(010)-oriented PdTeSe surface (C2/m), 7.9 Å film; GGA-PBE; calculated band gap 0.00 eV
(100)-oriented ZnLaSbO surface (P4/nmm), 8.4 Å film; HSEsol; calculated band gap 1.18 eV